Calculations on the (110) surface of AuCuSi (F-43m) (4.0 Å film) with DFT (r2SCAN) (remark: doubtful) yield a density of states within about 0.2 eV of the Fermi energy of 0.430 states/eV per atom.

Calculations on a (1 0 0)-oriented surface of InZrSc2 (I4/mmm) (t_film = 13.1 Å) with DFT (LDA) yield a WF of 3.7 eV.

Calculations on Hf6ZnSn2 (P-62m) with DFT (r2SCAN) yield an E_form of -0.3 eV per atom.

Calculations on a (1 0 1)-oriented surface of Rh4MnTi5 (P4/mmm) (t_film = 8.7 Å) with DFT (PBEsol) yield a density of states within about 0.2 eV of the Fermi energy of 0.837 states/eV per atom, a degree of spin polarisation around EF of 14.77 % and a maximum local spin moment of 0.648 Bohr magnetons.

Calculations on gamma-Nb4N3 with hybrid DFT (HSE06) yield a density of states within about 0.4 eV of the Fermi energy of 0.303 states/eV per atom.

With DFT (r2SCAN), we obtain for the (11-20) surface of ZrNb3N4 (P-6m2) (4.5 Å film) a computed electronic band gap of 0.0 eV.

With PBEsol+SOC, we obtain for RuCs2Cl4Br2 (I4/mmm) a density of states within about 0.4 eV of the Fermi energy of 0.455 states/eV per atom, a maximum local spin moment of 1.365 Bohr magnetons and a largest orbital moment magnitude on any atom of 0.242 Bohr magnetons.

Calculations on a (1 1 0)-oriented surface of Mo3Nb5 (P4/mmm) (t_film = 4.5 Å) with DFT (PBEsol) yield a WF of 4.5 eV.

Calculations on Al2ZnSiAs4 (I-42m) with DFT (PBEsol) yield a CBM effective mass of 0.37 m₀.

With DFT (PBEsol), we obtain for a neutral C-on-Si antisite (site 1 of 2) in TiMoSiC3 (P3m1) (48-atom cell, from the pure elements) an E_form of 4.8 eV.

With PET-OMat-S (machine-learned potential), we obtain for AuNi2La2 (Cmmm) an E_form of -0.6 eV per atom.

Calculations on In_Zn in orthorhombic zinc silicon nitride (Pna21) (1/8 substitution) with vdW-DF-C09 (remark: doubtful: it includes the strain energy of another functional's geometry) yield a substitution energy E_sub of 3.1 eV.